Calculated properties

Crystal & System & Functional & Remark & Segregation energy from its most stable form, off the lattice sites beside an empty Cu site, in bulk CuAl2 (negative if bound) [eV] \\
\hline
Cl substituting for Cu at the (112)[1-10] symmetric tilt grain boundary in θ-CuAl2 & substituting on the most open Cu site, one solute atom per 0.83 nm² & DFT (r2SCAN) & not checked against measurements; the solute relaxes over 1 Å off that site & -1.18 \\